PET-MAD-S 1.6 (machine-learned potential) run on Ti4Ga3 (P6/mmm, no. 191) finished: B_0 = 108 GPa